Relaxed structures from a DFT study of these cases:
- an N vacancy with added 2 F near the interface of SiO2 on the polar faces of Al0.25Ga0.75N
- an N vacancy near the interface of SiO2 on the polar faces of Al0.25Ga0.75N

They can include metastable forms and reference structures, such as a clean host or a free molecule. Learned potentials proposed many of the starting structures, and made any amorphous part.

A periodic cell (Al20F2Ga59H6N74O73Si33, net moment 1 μB), relaxed in HSE06:
267
Lattice="11.4786 0 0 -0.4415 11.4701 0 0.8757 -0.6175 24.9292" pbc="T T T"
N 2.266 8.829 0.439
N 8.454 7.173 0.494
N 4.581 11.048 0.578
N 9.36 4.15 0.668
N 6.204 4.885 0.73
N 3.259 5.707 0.695
N 0.122 6.437 0.681
N 5.387 7.921 0.672
N 0.992 3.382 0.828
N 10.713 9.548 0.827
N 7.736 10.309 0.839
N 1.834 0.401 0.863
N 10.329 1.129 0.92
N 7.18 1.893 0.859
N 4.09 2.685 0.948
Ga 7.989 5.398 1.239
Ga 1.882 7.019 1.242
Ga 10.254 7.699 1.218
Ga 4.056 9.284 1.2
Ga 6.748 0.074 1.336
Ga 3.7 0.835 1.292
Ga 11.114 4.689 1.311
Ga 7.176 8.5 1.297
Al 1.008 10.05 1.26
Al 0.549 1.647 1.441
Ga 8.967 2.386 1.386
Ga 2.743 3.967 1.4
Al 4.98 6.162 1.356
Al 9.445 10.844 1.409
Ga 5.867 3.162 1.48
N 7.985 5.435 3.224
N 1.926 6.995 3.228
N 10.225 7.703 3.192
N 7.109 8.467 3.239
N 4.061 9.21 3.201
N 1.053 9.964 3.176
N 6.724 0.075 3.288
N 3.679 0.837 3.268
N 0.579 1.633 3.301
N 8.924 2.396 3.327
N 2.758 3.986 3.332
N 11.121 4.677 3.255
N 4.959 6.202 3.256
N 9.397 10.778 3.283
N 5.861 3.195 3.39
Ga 1.898 0.309 3.841
Ga 0.117 6.465 3.844
Al 5.374 7.969 3.842
Al 2.334 8.739 3.85
Ga 10.733 9.482 3.832
Ga 10.272 1.11 3.89
Ga 7.16 1.866 3.939
Ga 4.072 2.645 3.909
Ga 0.982 3.428 3.916
Ga 9.346 4.2 3.897
Al 6.27 4.961 3.902
Al 3.214 5.732 3.884
Ga 8.463 7.206 3.872
Ga 7.612 10.254 3.88
Ga 4.524 11.001 3.892
N 1.875 0.315 5.787
N 10.256 1.094 5.822
N 4.06 2.632 5.843
N 0.942 3.429 5.844
N 9.39 4.203 5.84
N 6.267 4.951 5.797
N 3.181 5.729 5.785
N 0.131 6.432 5.812
N 8.46 7.226 5.823
N 5.358 8 5.752
N 2.349 8.714 5.771
N 10.717 9.486 5.779
N 7.567 10.279 5.835
N 7.136 1.83 5.873
N 4.543 10.984 5.871
Al 6.73 0.072 6.419
Ga 3.631 0.836 6.412
Ga 0.552 1.607 6.419
Ga 8.93 2.389 6.413
Ga 2.728 3.931 6.433
Al 11.132 4.681 6.423
Al 1.872 6.956 6.384
Ga 10.245 7.711 6.423
Al 4.079 9.214 6.408
Ga 1 10 6.414
Ga 9.372 10.76 6.394
Ga 5.83 3.168 6.468
Ga 8.022 5.443 6.489
Ga 4.954 6.223 6.484
Ga 7.11 8.481 6.474
N 6.723 0.092 8.32
N 8.922 2.378 8.33
N 11.13 4.65 8.304
N 1.878 6.931 8.27
N 4.11 9.202 8.34
N 9.358 10.745 8.326
N 3.609 0.855 8.376
N 0.577 1.556 8.354
N 5.792 3.196 8.428
N 2.759 3.862 8.364
N 7.971 5.415 8.438
N 10.204 7.724 8.365
N 7.049 8.451 8.447
N 0.998 10.049 8.376
N 4.998 6.221 8.473
Ga 4.509 11.027 8.764
Ga 10.24 1.077 8.908
Ga 0.083 6.445 8.922
Ga 2.314 8.708 8.909
Al 1.883 0.342 8.96
Ga 7.159 1.901 8.964
Al 4.052 2.623 8.97
Ga 0.97 3.364 8.991
Ga 9.364 4.157 8.986
Ga 3.204 5.644 8.997
Ga 10.68 9.497 8.984
Ga 7.593 10.244 8.955
Al 6.26 4.926 9.113
Ga 8.439 7.207 9.08
Al 5.334 7.973 9.163
N 10.199 1.087 10.81
N 4.036 2.622 10.815
N 11.561 6.448 10.829
N 2.219 8.633 10.82
F 4.672 11.115 10.754
N 1.847 0.339 10.859
N 7.228 1.911 10.907
N 0.919 3.267 10.935
N 9.377 4.1 10.901
N 3.149 5.631 10.925
N 7.614 10.246 10.877
N 8.436 7.221 11.018
N 10.687 9.527 10.97
N 6.287 4.886 11.071
N 5.219 7.997 11.173
Ga 1.018 10.016 11.296
Al 1.789 6.842 11.358
Ga 6.909 0.165 11.5
Al 0.449 1.499 11.457
Al 8.985 2.375 11.501
Ga 11.142 4.647 11.492
Ga 9.364 10.802 11.491
Ga 5.782 3.057 11.567
Ga 2.683 3.853 11.607
Ga 8.121 5.393 11.677
Ga 10.248 7.697 11.686
Ga 7.108 8.498 11.69
Ga 3.476 1.073 11.838
Ga 4.917 6.081 11.79
Al 3.612 8.645 12.045
F 2.58 7.227 12.868
O 11.643 0.901 13.07
H 2.718 3.73 13.142
O 6.756 -0.204 13.216
O 5.362 2.224 13.151
O 9.278 2.159 13.197
O 11.421 5.166 13.21
H 10.468 7.863 13.197
O 2.923 9.671 13.275
O 8.758 5.34 13.372
O 7.496 8.9 13.435
O 5.03 6.131 13.629
O 8.981 11.083 13.646
Si 10.266 1.102 13.894
Si 7.426 10.398 13.994
Si 10.149 5.293 14.182
Si 5.405 2.486 14.736
O 6.532 3.648 14.917
Si 3.164 9.4 14.882
Si 4.338 6.42 15.064
O 3.782 7.937 15.07
O 3.898 2.874 15.19
O 10.264 4.04 15.197
O 10.204 6.59 15.193
O 4.252 10.516 15.196
O 3.092 5.376 15.275
O 10.707 1.505 15.394
O 6.939 10.546 15.525
O 1.286 3.294 15.628
O 5.891 1.268 15.682
Si 2.798 3.873 15.822
Si 11.198 2.98 15.944
O 1.873 9.515 15.856
Si 5.928 -0.313 15.978
O 7.953 5.601 16.049
Si 7.321 4.102 16.238
O 5.313 6.404 16.391
Si 9.116 6.715 16.366
O 8.734 8.298 16.578
O 8.346 2.983 16.79
O 10.944 9.757 16.756
Si 0.999 9.442 17.218
O 3.049 3.905 17.399
O 6.2 4.203 17.411
Si 9.501 9.441 17.445
O 10.828 3.041 17.532
O 5.21 10.758 17.502
Si 5.787 5.717 17.798
O 9.667 6.275 17.826
O 8.578 10.747 17.752
O 1.085 7.998 17.992
Si 9.299 2.964 18.107
O 1.523 10.589 18.259
O 7.1 6.288 18.611
Si 3.234 4.688 18.775
O 4.53 5.665 18.801
O 9.124 1.61 18.95
O 9.915 8.942 18.933
O 1.95 5.634 19.015
Si 8.629 5.801 18.98
Si 5.537 -0.328 19.056
Si 8.581 0.106 19.102
O 8.841 4.193 19.075
O 4.567 0.965 19.203
Si 1.475 7.14 19.331
O 7.022 0.138 19.439
Si 1.774 -0.312 19.773
O 3.452 3.495 19.826
O 4.59 9.806 19.854
O 2.139 1.251 19.95
O 2.708 7.923 20.017
Si 3.617 1.923 20.113
O 11.3 10.875 20.224
Si 10.056 9.861 20.263
O 9.062 6.493 20.366
O 11.716 6.92 20.376
O 8.781 10.824 20.388
Si 3.375 9.198 20.745
O 2.276 10.379 20.826
Si 10.316 7.149 21.139
O 10.174 8.739 21.397
O 4.302 1.949 21.57
O 5.758 -0.225 22.107
O 3.669 8.72 22.28
Si 5.211 1.178 22.628
O 10.173 6.487 22.649
O 5.347 4.219 23.2
O 1.581 7.297 23.217
O 6.155 8.632 23.152
O 11.473 4.247 23.28
O 2.741 4.7 23.322
O 10.162 1.912 23.37
O 6.4 1.951 23.414
O 8.763 4.11 23.363
O 7.397 6.257 23.389
O 1.514 0.867 23.5
O 4.662 6.619 23.529
Si 2.693 8.382 23.548
Ga 5.984 10.365 23.521
O 8.167 -0.565 23.578
O 8.715 8.329 23.556
O 10.299 10.35 23.648
Ga 7 3.732 23.713
Ga 1.172 5.564 23.654
Si 8.95 6.748 23.686
O 1.961 9.848 23.679
O 4.094 0.636 23.753
Si 10.183 3.457 23.78
Si 4.188 5.082 23.821
Si 6.139 7.23 23.824
Ga 11.245 0.594 23.869
Si 2.678 -0.07 24.034
Si 8.825 9.851 24.002
H 1.894 2.741 24.734
H 11.536 9.029 24.737
H 8.013 1.245 24.764
H 5.075 2.107 24.867

A periodic cell (Al20F2Ga59H6N74O73Si33, charge -1), relaxed in HSE06:
267
Lattice="11.4786 0 0 -0.4415 11.4701 0 0.8757 -0.6175 24.9292" pbc="T T T"
N 2.285 8.846 0.433
N 8.475 7.189 0.495
N 4.604 11.066 0.574
N 9.38 4.166 0.666
N 6.224 4.903 0.727
N 3.279 5.726 0.696
N 0.141 6.453 0.682
N 5.409 7.939 0.67
N 1.011 3.401 0.826
N 10.734 9.568 0.827
N 7.762 10.326 0.836
N 1.857 0.421 0.857
N 10.349 1.142 0.915
N 7.202 1.911 0.853
N 4.112 2.703 0.937
Ga 8.01 5.415 1.244
Ga 1.901 7.038 1.246
Ga 10.275 7.718 1.224
Ga 4.077 9.303 1.203
Ga 6.772 0.092 1.337
Ga 3.724 0.854 1.294
Ga 11.133 4.707 1.317
Ga 7.198 8.519 1.305
Al 1.03 10.069 1.263
Al 0.569 1.664 1.44
Ga 8.989 2.402 1.389
Ga 2.764 3.984 1.399
Al 5.001 6.182 1.358
Al 9.466 10.861 1.419
Ga 5.889 3.18 1.48
N 8.011 5.457 3.223
N 1.947 7.021 3.224
N 10.248 7.725 3.193
N 7.132 8.49 3.244
N 4.084 9.233 3.194
N 1.075 9.984 3.174
N 6.748 0.096 3.281
N 3.7 0.863 3.261
N 0.598 1.655 3.297
N 8.947 2.416 3.325
N 2.78 4.011 3.326
N 11.142 4.7 3.256
N 4.984 6.229 3.253
N 9.418 10.799 3.287
N 5.887 3.218 3.385
Ga 1.919 0.331 3.843
Ga 10.754 9.504 3.843
Ga 10.293 1.13 3.901
Ga 7.183 1.883 3.946
Ga 4.096 2.671 3.91
Ga 1.004 3.45 3.918
Ga 9.367 4.219 3.908
Al 6.294 4.987 3.904
Al 3.237 5.759 3.883
Ga 0.14 6.488 3.855
Ga 8.487 7.229 3.883
Al 5.396 7.996 3.856
Al 2.362 8.764 3.857
Ga 7.632 10.28 3.899
Ga 4.547 11.025 3.895
N 1.892 0.335 5.779
N 10.277 1.114 5.827
N 4.085 2.672 5.836
N 0.963 3.454 5.84
N 9.413 4.222 5.848
N 6.296 4.985 5.791
N 3.206 5.766 5.773
N 0.159 6.456 5.816
N 8.49 7.25 5.828
N 5.382 8.036 5.763
N 2.383 8.743 5.771
N 10.737 9.508 5.783
N 7.587 10.311 5.847
N 7.159 1.846 5.873
N 4.562 11.018 5.851
Ga 3.655 0.864 6.407
Ga 0.574 1.632 6.42
Ga 8.95 2.404 6.434
Ga 2.749 3.976 6.426
Al 11.156 4.706 6.437
Al 1.903 6.989 6.396
Ga 10.274 7.735 6.444
Al 4.111 9.267 6.444
Ga 1.028 10.014 6.415
Ga 9.395 10.781 6.421
Al 6.729 0.093 6.452
Ga 5.867 3.198 6.458
Ga 8.047 5.468 6.503
Ga 4.975 6.254 6.493
Ga 7.141 8.509 6.488
N 6.725 0.115 8.339
N 3.583 0.941 8.329
N 0.585 1.582 8.349
N 8.944 2.388 8.346
N 2.772 3.942 8.348
N 11.156 4.672 8.312
N 1.907 6.969 8.273
N 5.839 3.233 8.404
N 8.002 5.44 8.446
N 10.242 7.745 8.381
N 7.099 8.48 8.45
N 4.153 9.259 8.359
N 1.028 10.053 8.366
N 9.391 10.76 8.352
N 5.024 6.248 8.469
Al 1.873 0.347 8.91
Ga 10.265 1.096 8.937
Al 4.08 2.719 8.885
Ga 2.369 8.731 8.941
Ga 7.176 1.909 8.995
Ga 1.005 3.388 8.996
Ga 9.389 4.169 9
Ga 3.222 5.707 9.046
Ga 0.127 6.467 8.951
Ga 10.728 9.511 9.018
Ga 7.606 10.285 8.981
Ga 4.508 11.102 9.008
Al 6.285 4.954 9.124
Ga 8.479 7.229 9.098
Al 5.381 8.003 9.15
N 4.076 2.679 10.737
N 1.935 0.321 10.835
N 10.288 1.087 10.839
N 0.141 6.461 10.845
Ga 3.824 0.807 10.931
N 7.262 1.913 10.931
N 0.977 3.276 10.931
N 9.407 4.094 10.907
N 2.353 8.647 10.857
N 7.652 10.283 10.904
N 3.178 5.672 10.976
N 8.489 7.223 11.036
N 10.776 9.532 11.007
N 6.299 4.898 11.078
N 5.319 7.99 11.12
Ga 1.124 9.995 11.402
Al 0.562 1.507 11.482
Al 9.046 2.361 11.54
Ga 11.186 4.652 11.482
Al 1.836 6.887 11.496
Ga 9.43 10.801 11.505
Ga 6.929 0.173 11.617
Ga 5.801 3.061 11.575
Ga 2.741 3.839 11.626
Ga 8.136 5.385 11.676
Ga 10.311 7.685 11.709
Ga 7.167 8.519 11.681
Ga 4.929 6.14 11.783
Al 3.877 9.034 11.893
F 4.845 10.481 12.078
O 11.796 0.89 13.093
O 5.316 2.172 13.109
F 1.906 6.975 13.149
O 9.435 2.123 13.212
H 2.793 3.728 13.151
O 11.325 5.02 13.232
H 10.431 7.837 13.229
O 2.763 9.474 13.247
O 7.217 0.184 13.358
O 8.664 5.241 13.405
O 7.479 9.014 13.419
O 4.991 6.204 13.625
O 9.207 11.005 13.754
Si 10.412 1.058 13.915
Si 7.585 10.476 14.062
Si 10.069 5.197 14.194
Si 5.352 2.391 14.696
Si 3.098 9.305 14.839
O 6.471 3.559 14.935
O 4.316 10.343 15.009
Si 4.294 6.387 15.068
O 3.847 2.764 15.181
O 10.131 6.527 15.172
O 3.631 7.844 15.176
O 10.202 3.997 15.275
O 3.118 5.28 15.28
O 10.785 1.465 15.432
O 5.804 1.158 15.639
O 6.952 10.49 15.56
O 1.257 3.294 15.676
Si 2.795 3.798 15.827
O 1.877 9.584 15.873
Si 5.447 11.046 15.901
Si 11.181 2.956 15.988
O 7.9 5.531 16.069
Si 7.263 4.03 16.247
O 5.297 6.372 16.388
Si 9.069 6.648 16.362
O 8.704 8.237 16.584
O 10.923 9.699 16.724
O 8.289 2.917 16.815
Si 0.98 9.434 17.206
O 3.067 3.828 17.407
O 6.152 4.156 17.427
Si 9.489 9.387 17.423
O 5.05 10.668 17.417
O 10.785 2.992 17.576
O 8.584 10.707 17.721
Si 5.756 5.68 17.791
O 9.632 6.215 17.822
O 1.088 7.987 17.978
Si 9.25 2.914 18.124
O 1.449 10.584 18.272
O 7.067 6.246 18.619
Si 3.21 4.648 18.763
O 4.5 5.633 18.801
O 9.913 8.911 18.918
Si 5.453 -0.373 18.964
O 9.069 1.557 18.967
O 1.919 5.599 18.971
Si 8.594 5.755 18.981
Si 8.53 0.048 19.057
O 4.515 0.941 19.148
O 8.794 4.145 19.094
O 6.957 0.063 19.307
Si 1.459 7.107 19.305
Si 1.712 -0.336 19.79
O 3.401 3.469 19.839
O 4.517 9.797 19.825
O 2.118 1.214 19.994
O 2.694 7.863 20.018
Si 3.597 1.896 20.096
Si 10.008 9.838 20.246
O 11.225 10.89 20.235
O 9.044 6.457 20.36
O 11.697 6.895 20.352
O 8.695 10.753 20.355
Si 3.329 9.163 20.73
O 2.192 10.306 20.824
Si 10.3 7.127 21.119
O 10.15 8.716 21.378
O 4.339 1.928 21.527
O 5.788 -0.23 22.099
O 3.665 8.711 22.263
Si 5.239 1.177 22.607
O 10.173 6.485 22.639
O 6.167 8.643 23.146
O 5.357 4.22 23.206
O 1.58 7.316 23.224
O 11.489 4.263 23.277
O 2.757 4.721 23.323
O 10.189 1.925 23.367
O 6.425 1.959 23.389
O 8.778 4.113 23.36
O 7.414 6.269 23.389
O 1.536 0.882 23.494
O 4.685 6.627 23.526
Si 2.702 8.395 23.547
Ga 6.009 10.375 23.523
O 8.192 -0.554 23.575
O 8.732 8.342 23.558
O 10.321 10.361 23.63
O 4.115 0.653 23.733
Ga 7.016 3.739 23.712
Ga 1.187 5.579 23.659
Si 8.966 6.762 23.688
O 1.984 9.867 23.675
Si 10.201 3.469 23.78
Si 4.205 5.095 23.825
Si 6.158 7.244 23.825
Ga 11.268 0.603 23.867
Si 2.701 -0.051 24.03
Si 8.851 9.865 24.001
H 1.911 2.762 24.732
H 11.554 9.048 24.738
H 8.038 1.261 24.759
H 5.091 2.124 24.855

A periodic cell (Al20F2Ga59H6N74O73Si33, charge -1), relaxed in HSE06:
267
Lattice="11.4786 0 0 -0.4415 11.4701 0 0.8757 -0.6175 24.9292" pbc="T T T"
N 8.49 7.178 0.501
N 2.309 8.837 0.466
N 4.626 11.06 0.593
N 9.409 4.154 0.684
N 3.302 5.711 0.721
N 0.17 6.441 0.706
N 5.421 7.932 0.7
N 6.242 4.888 0.75
N 1.887 0.407 0.876
N 10.379 1.128 0.936
N 7.23 1.899 0.874
N 1.041 3.384 0.851
N 10.759 9.553 0.851
N 7.784 10.322 0.86
N 4.137 2.682 0.954
Ga 10.3 7.704 1.244
Ga 4.099 9.299 1.236
Ga 3.749 0.837 1.326
Ga 11.164 4.693 1.34
Ga 8.033 5.401 1.257
Ga 1.929 7.026 1.279
Ga 7.218 8.51 1.325
Al 1.056 10.056 1.292
Ga 6.792 0.08 1.362
Ga 9.019 2.389 1.41
Ga 2.795 3.965 1.426
Al 5.024 6.169 1.386
Al 9.493 10.846 1.442
Al 0.601 1.646 1.466
Ga 5.912 3.164 1.503
N 8.045 5.435 3.237
N 10.287 7.703 3.215
N 4.119 9.214 3.224
N 1.116 9.962 3.202
N 6.783 0.072 3.306
N 3.738 0.836 3.29
N 0.641 1.625 3.323
N 8.988 2.392 3.346
N 11.184 4.678 3.279
N 5.016 6.208 3.281
N 1.986 7 3.255
N 7.166 8.468 3.265
N 9.459 10.774 3.31
N 5.919 3.194 3.408
N 2.819 3.986 3.354
Ga 1.961 0.302 3.884
Ga 10.337 1.104 3.926
Ga 4.13 2.64 3.944
Ga 1.043 3.421 3.944
Ga 9.407 4.198 3.922
Al 6.33 4.964 3.922
Al 3.272 5.735 3.917
Ga 0.182 6.465 3.885
Ga 8.526 7.206 3.897
Al 5.429 7.976 3.886
Al 2.401 8.742 3.896
Ga 10.8 9.481 3.872
Ga 7.674 10.258 3.918
Ga 4.583 11 3.932
Ga 7.221 1.86 3.96
N 1.953 0.294 5.82
N 6.34 4.954 5.808
N 3.247 5.733 5.809
N 0.214 6.425 5.847
N 8.541 7.222 5.84
N 5.421 8.008 5.794
N 2.438 8.713 5.81
N 10.803 9.479 5.814
N 10.336 1.08 5.853
N 7.209 1.816 5.884
N 4.125 2.625 5.872
N 1.012 3.413 5.865
N 9.464 4.194 5.858
N 7.644 10.279 5.866
N 4.614 10.98 5.889
Ga 9.002 2.374 6.435
Al 1.956 6.968 6.447
Ga 9.456 10.744 6.446
Al 6.785 0.062 6.465
Ga 3.711 0.814 6.47
Ga 0.639 1.587 6.457
Ga 5.91 3.162 6.468
Ga 2.794 3.938 6.458
Al 11.209 4.669 6.455
Ga 8.098 5.438 6.509
Ga 5.019 6.222 6.516
Ga 10.327 7.707 6.465
Ga 7.188 8.475 6.496
Al 4.155 9.235 6.506
Ga 1.094 9.977 6.482
N 6.804 0.084 8.345
N 9.006 2.357 8.341
N 11.216 4.622 8.327
N 1.968 6.953 8.331
N 3.671 0.863 8.406
N 0.672 1.519 8.386
N 5.883 3.188 8.406
N 2.822 3.889 8.38
N 8.058 5.406 8.449
N 10.303 7.713 8.397
N 4.21 9.228 8.439
N 1.12 10.004 8.435
N 9.469 10.714 8.381
N 5.072 6.206 8.491
N 7.151 8.438 8.45
Ga 10.333 1.071 8.928
Al 4.13 2.655 8.917
Al 1.957 0.286 9.027
Ga 7.24 1.888 8.987
Ga 1.056 3.329 9.031
Ga 9.445 4.132 9.001
Ga 0.177 6.422 8.96
Ga 7.67 10.236 8.966
Al 6.34 4.904 9.104
Ga 3.264 5.661 9.066
Ga 8.537 7.201 9.097
Ga 2.439 8.697 9.105
Ga 10.83 9.466 9.065
Ga 4.617 11.067 9.076
Al 5.446 7.959 9.177
N 10.326 1.069 10.825
N 4.115 2.633 10.754
N 0.157 6.394 10.845
N 2.027 0.261 10.95
N 7.307 1.894 10.919
N 9.443 4.048 10.905
N 7.683 10.238 10.894
N 1.004 3.206 10.967
N 6.363 4.825 11.04
N 3.212 5.616 11.002
N 8.54 7.199 11.027
N 2.414 8.553 11.044
N 10.861 9.499 11.041
Ga 3.901 0.774 11.141
N 5.421 7.897 11.139
Ga 9.485 10.764 11.357
Ga 6.87 0.129 11.482
Al 9.066 2.319 11.541
Ga 11.212 4.591 11.488
Al 1.83 6.805 11.523
Al 0.589 1.427 11.554
Ga 5.845 3.009 11.571
Ga 2.771 3.778 11.638
Ga 8.18 5.356 11.628
Ga 5.01 6.025 11.712
Ga 10.36 7.657 11.707
Ga 7.241 8.481 11.721
Ga 1.201 9.952 11.745
Al 3.976 8.66 12.085
F 4.318 10.289 12.344
O 11.637 0.751 13.116
O 5.186 2.161 13.088
O 7.006 0.072 13.241
O 9.36 2.082 13.225
H 2.753 3.695 13.164
O 11.309 4.964 13.239
F 1.754 6.892 13.176
H 10.45 7.792 13.227
O 8.646 5.292 13.366
O 7.433 9 13.463
O 1.801 9.849 13.489
O 5.053 6.048 13.557
Si 10.295 1.024 14
O 3.748 8.136 14.116
Si 7.412 10.485 14.096
O 8.99 11.066 14.108
Si 10.042 5.238 14.156
Si 5.236 2.503 14.658
Si 2.785 9.45 14.668
O 6.455 3.59 14.767
Si 4.228 6.604 14.807
O 3.897 10.576 14.934
O 3.792 3.077 15.138
O 10.134 6.577 15.118
O 3 5.602 15.204
O 10.062 4.057 15.257
O 10.795 1.572 15.444
O 6.591 10.492 15.512
O 5.577 1.256 15.637
O 1.158 3.529 15.63
Si 5.564 -0.347 15.831
Si 2.689 4.087 15.75
O 7.774 5.751 15.887
Si 11.105 3.082 15.972
Si 7.143 4.244 16.06
O 2.076 9.055 16.058
O 5.069 6.838 16.228
Si 9.016 6.772 16.244
O 8.743 8.378 16.453
O 11.08 9.648 16.683
O 8.102 3.157 16.764
O 5.901 4.487 17.081
O 2.906 4.104 17.333
Si 1.059 9.247 17.292
Si 9.586 9.476 17.305
O 4.729 10.667 17.331
O 10.635 3.135 17.549
O 8.755 10.856 17.532
Si 5.593 5.993 17.57
O 9.495 6.297 17.721
Si 9.078 3.079 18.051
O 1.015 7.837 18.103
O 1.56 10.441 18.3
O 6.936 6.441 18.432
O 4.395 5.857 18.648
Si 3.218 4.738 18.749
O 8.835 1.683 18.817
O 9.904 8.997 18.828
Si 5.425 -0.461 18.879
Si 8.546 0.104 18.858
Si 8.433 5.902 18.879
O 6.993 -0.192 19.024
O 8.604 4.289 19.045
O 4.659 0.933 19.189
O 1.917 5.54 19.274
Si 1.402 7.052 19.471
O 3.612 3.469 19.665
Si 1.79 -0.339 19.765
O 4.509 9.737 19.797
O 2.202 1.228 19.851
Si 3.685 1.905 20.039
O 2.592 7.902 20.146
Si 10.01 9.916 20.161
O 8.765 10.924 20.193
O 11.3 10.883 20.198
O 8.885 6.601 20.262
O 11.578 6.883 20.424
Si 3.333 9.186 20.776
O 2.27 10.402 20.875
Si 10.148 7.187 21.085
O 10.027 8.791 21.307
O 4.311 1.944 21.529
O 5.812 -0.216 22.082
O 3.696 8.739 22.304
Si 5.231 1.18 22.593
O 10.053 6.492 22.571
O 5.377 4.242 23.212
O 1.615 7.303 23.243
O 6.164 8.648 23.183
O 11.47 4.313 23.285
O 2.773 4.693 23.35
O 10.234 1.93 23.377
O 6.411 1.962 23.389
O 8.782 4.097 23.389
O 7.389 6.264 23.419
O 1.557 0.869 23.515
Ga 6.017 10.39 23.526
O 8.205 -0.553 23.59
O 4.667 6.636 23.56
O 8.721 8.344 23.588
Si 2.732 8.385 23.58
O 10.334 10.353 23.648
O 4.131 0.629 23.729
Ga 7.02 3.729 23.733
Ga 1.215 5.573 23.682
Si 8.937 6.761 23.703
O 1.989 9.847 23.708
Si 10.217 3.472 23.798
Ga 11.29 0.593 23.89
Si 4.217 5.089 23.852
Si 6.145 7.248 23.858
Si 2.72 -0.07 24.047
Si 8.862 9.866 24.024
H 8.068 1.245 24.781
H 1.945 2.741 24.758
H 11.586 9.036 24.762
H 5.118 2.093 24.872
